{"formula": "cubic Ni3AuN", "sg": "Pm-3m, No. 221", "xc": "r2SCAN", "calculated E_gap [eV]": 0.00}
{"formula": "rhombohedral CdSn3S3Te", "sg": "R3m, No. 160", "xc": "r2SCAN", "calculated E_gap [eV]": 1.15}
{"formula": "monoclinic Ag3P11", "sg": "Cm, No. 8", "case": "at 1.5 GPa", "xc": "HSE06", "calculated E_gap [eV]": 1.46}
{"formula": "monoclinic orthophosphoric acid (H3PO4)", "sg": "Cm, No. 8", "case": "at 2 GPa", "xc": "DD-RSH-CAM", "calculated E_gap [eV]": 11.00}